We ran PBEsol on θ-CuAl2 (101)[010] STGB containing Ti substituted for Cu (1.08 solutes per nm² of boundary) (remark: not checked against measurements; a lower structure of the clean boundary exists) and found that its segregation energy from the same sort of site in bulk CuAl2 (negative if bound) (most stable site) is -0.06 eV.